First-principles data

orthorhombic BaO2 [Cmce]
functional: DFT (r2SCAN)
lattice constant a: 13.58 Å
lattice constant b: 8.139 Å
lattice constant c: 7.658 Å